Calculated properties

MEAM (force field) predicts that hcp titanium (pressure: 12 GPa) has a lowest zone-center optical phonon frequency (negative if imaginary) of 181.7 cm⁻¹.